DFT results

At the HSE06 level, tetragonal Al3GePt4Y2 [P-4m2, No. 115] shows a density of states N(E) averaged over approximately EF ± 0.4 eV of 0.340 states/eV per atom.
According to PBEsol, a Mo dopant on a Nb site (14-fold site) in tetragonal Nb3Ta4V [P4/mmm, No. 123] (site fraction 1/12) has a density of states N(E) averaged over approximately EF ± 0.4 eV of 1.368 states/eV per atom.
According to r²SCAN+D3(BJ), a neutral In self-interstitial in monoclinic ordered InSbSe0.5Te2.5 [Cm, No. 8] (calculated in a cell of 30 atoms) has a density of states N(E) averaged over approximately EF ± 0.4 eV of 0.290 states/eV per atom.
According to r2SCAN, hcp Ni has a density of states N(E) averaged over approximately EF ± 0.4 eV of 1.404 states/eV per atom, a spin polarization around the Fermi energy of -78.31 % and a largest single-site spin moment (m_max) of 0.719 μB. Experiment gives Ni (fcc, Fm-3m) an ordered moment of 0.6 μB (for Ni, 0 K, neutron diffraction).
According to HSE06, tetragonal La4PdZn [P4/mcc, No. 124] (remark: doubtful: it relaxed to a cell whose proportions differ from the given one's by over 8%) has a density of states N(E) averaged over approximately EF ± 0.4 eV of 1.048 states/eV per atom.
At the PBEsol level, orthorhombic CN2O3Ti12 [Cmm2, No. 35] shows a density of states N(E) averaged over approximately EF ± 0.4 eV of 0.544 states/eV per atom and a maximum phonon frequency at Γ (simulation cell) of 688.8 1/cm.
According to SCAN+rVV10, monoclinic Cu2SnTe3 [Cm, No. 8] has a density of states N(E) averaged over approximately EF ± 0.4 eV of 0.188 states/eV per atom.
At the mTASK level, monoclinic SSeTa [Pm, No. 6] (remark: doubtful: the cells may differ in a second way, such as a distortion that only some of them made, so their differences needn't come from the stated change) shows a density of states N(E) averaged over approximately EF ± 0.4 eV of 0.449 states/eV per atom.